First-principles data

Within ωB97M-V//r2SCAN+rVV10, butane adsorbed on α-cristobalite SiO2(101) with 4.9 single silanols per nm² (coverage 0.61 per nm², intact) (remark: the same calculation in r2SCAN+rVV10 missed its lab check) is found to have an adsorption energy E_ads (negative = exothermic) of -0.39 eV.
Within HSE06-D3//r2SCAN+rVV10, SiH3(NiPr2) adsorbed on H-terminated Si(100)-(2×1) with one H per dimer atom (molecular adsorption, coverage 0.85 nm⁻²) (remark: not checked against measurements) is found to have an adsorption energy E_ads (negative = exothermic) of -0.58 eV.
TaF5 adsorbed on the fluorinated m-HfO2(-111) surface with a surface F density of 18.3 nm⁻² (molecular adsorption, coverage 0.76 nm⁻²) was studied in ωB97M-V//r2SCAN+rVV10 (remark: not checked against measurements; counts from the monomer, though the vapour can be largely dimers; the surface is metastable, as it has a lower form; a bond of the surface opens), where its adsorption energy E_ads (negative = exothermic) equals -1.67 eV.
Within RPBE, H2Se(ads) on clean Co(0001) (molecular adsorption, coverage 1.19 nm⁻²) (remark: the same calculation in r2SCAN+rVV10 missed its lab check; at best metastable, as a reacted form is lower in r2SCAN+rVV10) is found to have an adsorption energy E_ads (negative = exothermic) of -0.28 eV.
H2S-adsorbed fluorinated α-Al2O3(0001) slab with 5.1 terminal and 5.1 bridging F per nm² (molecular adsorption, coverage 0.73 nm⁻²) was studied in rev-vdW-DF2//r2SCAN+rVV10 (remark: not checked against measurements), where its adsorption energy E_ads (negative = exothermic) equals -0.58 eV.
AlH3/Ni(111) was studied in optB88-vdW//rev-vdW-DF2 (remark: the same calculation in rev-vdW-DF2 missed its lab check), where its E_ads (negative if bound) equals -2.32 eV and its ΔEf vs. Al(s) and H2(g) equals -1.11 eV.
Al(CH3)I2/Mo(111) was studied in rev-vdW-DF2 (remark: this method missed its lab check), where its E_ads (negative if bound) equals -4.04 eV and its formation energy w.r.t. Al(s) + CH4(g) + HI(g) + H2(g) equals -5.33 eV.
Within r2SCAN+rVV10, PH3(ads) on clean Ru(0001) (molecular adsorption, coverage 0.99 nm⁻²) (remark: this method missed its lab check; at best metastable, as a reacted form is lower in r2SCAN+rVV10) is found to have an adsorption energy E_ads (negative = exothermic) of -1.85 eV.